First-principles data

reaction BH2I(g) → BHI(g) + H(g) by r²SCAN-D4//ωB97X-D3(BJ) (remark: not checked against measurements) -> bond dissociation energy at 0 K 4.19 eV
reaction VOCl2(g) → VCl2(g) + O(g) by CCSD(T)//ωB97X-D3(BJ) (remark: not checked against measurements; some of this molecule's thresholds have a large triples correction) -> bond dissociation energy at 0 K 6.07 eV
removal of OH from gaseous IrO2(OH)2 to leave IrO2(OH) by B2GP-PLYP-D3(BJ)//ωB97X-D3(BJ) (remark: not checked against measurements) -> bond dissociation energy at 0 K 1.35 eV
the gas-phase dissociation ZrF3(OH) → ZrF3 + OH by ωB97M-V//ωB97X-D3(BJ) (remark: not checked against measurements) -> bond dissociation energy at 0 K 5.53 eV
gas-phase dissociation Hacnac → CH3C(O)CHC(CH3)NH + CH3, parent molecule: 4-methylamino-3-penten-2-one by PBE0-D3(BJ)//ωB97X-D3(BJ) (remark: not checked against measurements) -> bond dissociation energy at 0 K 3.38 eV
gas-phase dissociation GaCl2(OiPr) → GaCl(OiPr) + Cl by B2GP-PLYP-D3(BJ)//ωB97X-D3(BJ) (remark: not checked against measurements) -> bond dissociation energy at 0 K 4.20 eV
the gas-phase dissociation AsHBr2 → AsBr2 + H by r²SCAN-D4//ωB97X-D3(BJ) (remark: not checked against measurements) -> bond dissociation energy at 0 K 2.64 eV
gas-phase dissociation GaMe(SMe) → GaMe + SMe by r²SCAN-D4//ωB97X-D3(BJ) (remark: not checked against measurements) -> bond dissociation energy at 0 K 1.99 eV
reaction SiH(NSi2H6)(g) → Si(NSi2H6)(g) + H(g) by PBE0-D3(BJ)//ωB97X-D3(BJ) (remark: not checked against measurements) -> bond dissociation energy at 0 K 3.03 eV
reaction ZrClBr2(g) → ZrClBr(g) + Br(g) by ωB97M-V//ωB97X-D3(BJ) (remark: not checked against measurements) -> bond dissociation energy at 0 K 4.50 eV
the gas-phase dissociation WH2F4 → WHF4 + H by CCSD(T)//ωB97X-D3(BJ) (remark: not checked against measurements) -> bond dissociation energy at 0 K 2.08 eV
the gas-phase dissociation TaCl3(OMe) → TaCl3 + OCH3 by r²SCAN-D4//ωB97X-D3(BJ) (remark: not checked against measurements; a ground state's spin is unsure) -> bond dissociation energy at 0 K 4.42 eV
the gas-phase dissociation TaCpCl4 → TaCl4 + Cp by PBE0-D3(BJ)//ωB97X-D3(BJ) (remark: not checked against measurements) -> bond dissociation energy at 0 K 2.90 eV
gas-phase dissociation IrMe3 → IrMe2 + CH3 by r²SCAN-D4//ωB97X-D3(BJ) (remark: not checked against measurements) -> bond dissociation energy at 0 K 2.64 eV
reaction CH2BrI(g) → CH2I(g) + Br(g) by CCSD(T)//ωB97X-D3(BJ) (remark: not checked against measurements) -> bond dissociation energy at 0 K 2.70 eV
gas-phase dissociation Ni(OH)(acac) → Ni(OH) + acac, acac: acetylacetonato by ωB97M-V//ωB97X-D3(BJ) (remark: not checked against measurements) -> bond dissociation energy at 0 K 4.13 eV
gas-phase dissociation AcOMe → CH3CO + OCH3, parent molecule: methyl acetate by B2GP-PLYP-D3(BJ)//ωB97X-D3(BJ) (remark: not checked against measurements) -> bond dissociation energy at 0 K 4.18 eV
gas-phase dissociation GeH2(NCMe) → GeH(NCMe) + H, NCMe: acetonitrile by PBE0-D3(BJ)//ωB97X-D3(BJ) (remark: not checked against measurements) -> bond dissociation energy at 0 K 2.78 eV
gas-phase dissociation RhCp(CO)(NMe3) → RhCp(CO) + NMe3 by r²SCAN-D4//ωB97X-D3(BJ) (remark: not checked against measurements; a ground state's spin is unsure) -> bond dissociation energy at 0 K 1.51 eV
reaction SnCl(NH2)(g) → Sn(NH2)(g) + Cl(g) by CCSD(T)//ωB97X-D3(BJ) (remark: not checked against measurements) -> bond dissociation energy at 0 K 4.07 eV
reaction SnH2(CO)(g) → SnH(CO)(g) + H(g) by CCSD(T)//ωB97X-D3(BJ) (remark: not checked against measurements) -> bond dissociation energy at 0 K 2.59 eV
the gas-phase dissociation GeCl(OH)2 → Ge(OH)2 + Cl by r²SCAN-D4//ωB97X-D3(BJ) (remark: not checked against measurements) -> bond dissociation energy at 0 K 2.07 eV
gas-phase dissociation Mo(NtBu)2 → Mo(NtBu) + NtBu by PBE0-D3(BJ)//ωB97X-D3(BJ) (remark: not checked against measurements; a ground state's spin is unsure) -> bond dissociation energy at 0 K 4.79 eV
reaction PbOF(g) → PbO(g) + F(g) by PBE0-D3(BJ)//ωB97X-D3(BJ) (remark: not checked against measurements) -> bond dissociation energy at 0 K 2.90 eV